Calculated properties

- amorphous In-Ga-Zn oxide (In:Ga:Zn = 1:1:4), O atom (bonded to 1 In, 1 Ga and 2 Zn at 1.89 to 2.38 Å), defect-free, quenched sample 3: HSE06 on r2SCAN geometries (remark: such values missed their lab check; a learned potential made the glass) C_Q(¹⁷O) 3.00 MHz
- an O vacancy near the interface of amorphous SiO2 on amorphous InGaZnO4, 6.4 Å into the amorphous InGaZnO4 from interface 1: r²SCAN (remark: one site in one model; one charge is only metastable; the glass itself may hold the carrier; a nearby site is lower; a lower state of another sort isn't counted; a lower structure may be missing; the same calculation in HSE06 missed its lab check) (+2/+1) charge transition level above the VBM of amorphous InGaZnO$_4$ 2.09 eV, (+2/0) charge transition level above the VBM of amorphous InGaZnO$_4$ 1.70 eV
- reaction Ir(C2H4)2Cp(g) + 2 Al(CH3)3(g) → IrAl(s) + AlCp(g) + 7/2 C2H4(g) + 3 CH4(g): ωB97M-V with measured sublimation enthalpies and rev-vdW-DF2's formation energy of the solid (remark: this method missed its lab check) Δ$_r$H(298 K) -1.27 eV
- Σ3 (112)[1$\bar{1}$0] symmetric tilt grain boundary in fcc Ag: r²SCAN (remark: not checked against measurements; a lower structure may exist; may depend on the cell's size) ideal fracture energy referenced to plain, relaxed crystal surfaces 1.71 J/m²
- InGaZnO$_4$ (amorphous, quench rate = 3 K/ps), Ga atom (bonded to 5 O; 3.39 Å from the defect) at an O vacancy holding one H (charge +1; as H on metal; the missing O was bonded to 3 In; nearest metals In at 1.9 Å, In at 2.2 Å, In at 2.3 Å, Ga at 2.9 Å and Ga at 3.5 Å): LAK on r2SCAN geometries (remark: such values missed their lab check; a learned potential made the glass) ⁷¹Ga NMR quadrupolar coupling parameter C_Q 8.8 MHz
- solid Ru(C5F5)(C5H5) (C5F5 has SMILES Fc1c(F)c(F)[c-](F)c1F), molecular crystal, space group P21/m, Z = 2 in the primitive cell, hypothetical structure based on the Fe analogue: rev-vdW-DF2 (remark: this method missed its lab check on differences between like compounds) ZPE(gas) − ZPE(crystal) -2.6 kJ mol⁻¹
- M-phase (P21/c) HfO$_2$ (001) film with 6 layers of metal ions and vacuum on both sides, 2 O per face in a 26 Å² surface unit cell, each replaced with 2 F: LDA on r2SCAN+rVV10 geometries (remark: not checked against measurements) γ$_{surf}$ (mean of both faces, relative to the crystal and free HF and H2O at 0 K) -1.02 J/m², energy measured from bulk monoclinic (P21/c) and reservoirs of free HF and H$_2$O at 0 K -278.6 meV per cation, reaction energy relative to the bare film per O replaced by 2 F, consuming HF and releasing H$_2$O (negative if favorable) -2.471 eV, vacuum-level difference ΔE$_{vac}$ between the two sides (absolute value) 0.00 eV
- isolated system of one neutral scandium atom and one neutral tin atom, lowest electronic state found, classical scattering, repulsive part of the potential, Sc projectile on a stationary Sn target, lab-frame energy: scalar-relativistic r2SCAN (remark: not checked against measurements) S$_n$ at 138 eV 255 eV Å², S$_n$ at 414 eV 454 eV Å², S$_n$ at 1379 eV 783 eV Å², S$_n$ at 4136 eV 1190 eV Å²